When ordered Sc3Hf0.5Zr0.5O in Cm, no. 8 is calculated with MACE-MPA-0 (machine-learned potential), the transverse acoustic velocity vT in polycrystalline form is 3.084 km/s and the Debye temperature from elastic constants is 382.9 K. When a neutral Zn vacancy defect (Vac(Zn)) in ordered Mg0.75Zn0.25O in C2/m, no. 12 (32-atom cell) is calculated with DFT (r2SCAN), the total spin moment per cell is 2 μ_B and the highest spin moment of any atom is 0.292 μ_B. We ran TM on TiNbRu2 in P4/mmm and found that its near-Fermi-level density of states (DOS, window half-width ≈ 0.4 eV) is 0.782 states/eV per atom. When the (010) surface of RbK2Cl3 in Immm (6.4 Å film) is calculated with DFT (r2SCAN), the electron affinity (EA) is 0.8 eV. When the (11-20) ILi2O6Y surface in R-3, no. 148 (7.7 Å film) is calculated with SG4, the ionisation energy is 6.2 eV. When Ga4S3Te3 in Cm is calculated with DFT (LDA), the calculated band gap is 0.0 eV. When Bi replacing In (Bi(In)) in CsCl-type InRh in Pm-3m, no. 221 (1 in 16) is calculated with HISS, the near-Fermi-level density of states (DOS, window half-width ≈ 0.4 eV) is 0.473 states/eV per atom. We ran r²SCAN+SOC on Hf replacing Zr (Hf(Zr)) in ordered Zr0.5Ti0.5Au3 in C2/m, no. 12 (1 in 4) (remark: doubtful: it includes the strain energy of another functional's geometry) and found that its ΔE_sub is 0.2 eV. We ran r²SCAN+SOC on the (001) InNZr2 surface in Cmcm, no. 63 (6.9 Å film) (remark: doubtful: it includes the strain energy of another functional's geometry) and found that its surface energy per unit area is 1.3 J/m^2. When a neutral Zn vacancy defect (Vac(Zn)) (site 1 of 3) in Ba2Ge3InZn4 in P-4m2, no. 115 (30-atom cell, from the pure elements) is calculated with BEEF-vdW (remark: doubtful: it includes the strain energy of another functional's geometry), the formation energy E_f is 0.8 eV. When a neutral interstitial O atom (O(i)) in ordered Cd0.5Zn0.5Se0.25Te0.75 in Pm, no. 6 (32-atom cell, from the pure elements) is calculated with hybrid DFT (HSE06) (remark: doubtful: it includes the strain energy of another functional's geometry), the formation energy E_f is -0.1 eV. We ran N12 on ScRuFe2C in P4/mmm and found that its near-Fermi-level density of states (DOS, window half-width ≈ 0.4 eV) is 0.963 states/eV per atom, its near-EF spin polarization is -50.72 % and its highest spin moment of any atom is 1.511 μ_B. When a slab cut parallel to the (100) plane of ordered In0.5Ga0.5N (about 8 Å thick ({11-20} on the underlying hexagonal axes), with Al for the outermost In) is calculated with hybrid DFT (HSE06), the electron affinity (EA) is 4.0 eV. When CoCu3 in C2/m, no. 12 is calculated with MACE-MPA-0 (machine-learned potential), the lowest zone-centre optic mode frequency (negative when imaginary) is 107.4 cm-1. We ran DFT (PBEsol) on Br substituting for P in wurtzite BP in P63mc (4.17% Br) (remark: doubtful) and found that its total spin moment per cell is 0.136 μ_B and its highest spin moment of any atom is 0.013 μ_B. We ran DFT (r2SCAN) on ordered Ba0.5Sr0.5 in P63/mmc, no. 194 and found that its near-Fermi-level density of states (DOS, window half-width ≈ 0.4 eV) is 1.481 states/eV per atom. We ran DFT (r2SCAN) on a neutral interstitial Cu atom (Cu(i)) in S8Sn3V in R-3m, no. 166 (24-atom cell, from the pure elements) (remark: doubtful: the reference from which the result counts may be unsound) and found that its formation energy E_f is -1.6 eV. We ran vdW-DF-cx on Bi4MnRu in P2/m, no. 10 and found that its magnetic moment per atom is 0.5 μ_B/atom. We ran DFT (r2SCAN) on the (001) GeRh surface in Pnma, no. 62 (12.9 Å film) and found that its near-Fermi-level density of states (DOS, window half-width ≈ 0.2 eV) is 0.432 states/eV per atom. We ran DFT (PBEsol) on the (11-20) surface of ScZrP2 in R-3m (9.2 Å film) and found that its near-Fermi-level density of states (DOS, window half-width ≈ 0.2 eV) is 0.328 states/eV per atom. When Zr replacing Ca (Zr(Ca)) in CaCuIn2 in Cmcm, no. 63 (1 in 8) is calculated with AM05, the near-Fermi-level density of states (DOS, window half-width ≈ 0.4 eV) is 0.376 states/eV per atom. We ran r²SCAN+SOC on the (010) N2Zr3 surface in Immm, no. 71 (9.0 Å film) and found that its surface energy per unit area is 1.6 J/m^2. We ran hybrid DFT (HSE06) on ScPt4In3 in C2/m (remark: doubtful: the cells may differ in a second way, such as a distortion that only some of them made, so their differences needn't come from the stated change) and found that its near-Fermi-level density of states (DOS, window half-width ≈ 0.4 eV) is 0.288 states/eV per atom. We ran DFT (r2SCAN) on a neutral O interstitial in Sr3Zn11 in C2/m (28-atom cell) and found that its maximum host-atom displacement is 0.511 Å. We ran MACE-MPA-0 (machine-learned potential) on a neutral La vacancy (9-fold site) in La8Sn5P in I-4 (28-atom cell, from the pure elements) and found that its formation energy E_f is 2.3 eV. When a neutral Cu vacancy defect (Vac(Cu)) in Cu2PdY3 in P4/mmm, no. 123 (24-atom cell, from the pure elements) is calculated with rMS-RPBEl (remark: doubtful: it includes the strain energy of another functional's geometry), the formation energy E_f is 1.0 eV. When P replacing O (P(O)) in LN-type O3TiZn (1 in 24) is calculated with hybrid DFT (HSE06), the calculated max. energy gap near EF is 1.778 eV, the calculated energy gap between occupied and unoccupied states is 1.778 eV, the total spin moment per cell is 1 μ_B and the highest spin moment of any atom is 0.396 μ_B. When undoped O3TiZn (R-3) is measured, the band gap is 3.1 eV. We ran DFT (r2SCAN) on AlGa2In3P6 in Cm, no. 8 and found that its static dielectric constant κ is 12. We ran DFT (r2SCAN) on ordered Cs0.5K0.5ScTe2 in C2/m, no. 12 and found that its avg. distance from Cs to its 6 NNs is 3.683 Å and its avg. distance from K to its 6 NNs is 3.625 Å. When the (010) Au5Cu surface in Amm2, no. 38 (8.5 Å film) is calculated with DFT (PBEsol), the near-Fermi-level density of states (DOS, window half-width ≈ 0.2 eV) is 0.345 states/eV per atom. We ran M06-SX on a neutral Se vacancy defect (Vac(Se)) (site 3 of 4) in Cr5KSe8 in C2/m, no. 12 (28-atom cell) and found that its calculated max. energy gap near EF is 0.419 eV, its calculated energy gap between occupied and unoccupied states is 0.237 eV, its total spin moment per cell is 32 μ_B and its highest spin moment of any atom is 3.724 μ_B. When the (100) surface of KAg2SbSe4 in I-42m (17.5 Å film) is calculated with DFT (r2SCAN) (remark: doubtful: the cells may differ in a second way, such as a distortion that only some of them made, so their differences needn't come from the stated change), the surface energy per unit area is 0.1 J/m^2.